Computed values

r²SCAN gives a (100)-oriented surface of GeSiO<sub>4</sub> [Cmmm, #65] (6.1 Å thick film) a surface energy of 1.08 J/m2.